{"compound": "Al4 As5 Ga1", "space_group": "#44", "method": "N12", "hole eff. mass (directional harmonic avg.) [m₀]": 0.218}
{"compound": "As2 In3 P1", "space_group": "#36", "method": "r2SCAN", "hole eff. mass (directional harmonic avg.) [m₀]": 0.096}
{"compound": "Ca1 N2 Sn1", "space_group": "#122", "method": "PBEsol", "hole eff. mass (directional harmonic avg.) [m₀]": 0.684}
{"compound": "Hg1 In2 Se2", "space_group": "#166", "method": "PBEsol", "remark": "doubtful: it relaxed to a cell whose proportions differ from the given one's by over 8%", "hole eff. mass (directional harmonic avg.) [m₀]": 0.094, "polycrystalline shear modulus in the Voigt-Reuss-Hill approximation [GPa]": 9.25, "polycrystalline Young's modulus (Hill) [GPa]": 23.73, "C11 [GPa]": 50.19, "C12 [GPa]": 15.39}
{"compound": "Ga2S5", "space_group": "I4/m", "method": "rSCAN", "remark": "doubtful", "hole eff. mass (directional harmonic avg.) [m₀]": 0.849}
{"compound": "Ac1 Cs1 O2", "space_group": "#194", "method": "PBEsol", "remark": "doubtful", "hole eff. mass (directional harmonic avg.) [m₀]": 1.947}
{"compound": "CsKSb2SSe3", "space_group": "P1", "method": "LDA", "remark": "doubtful", "hole eff. mass (directional harmonic avg.) [m₀]": 1.181}
{"compound": "Al1 Mg1 N1 S1", "space_group": "#123", "method": "WC", "remark": "doubtful: the gap is so narrow that the bands may be inverted", "hole eff. mass (directional harmonic avg.) [m₀]": 0.180}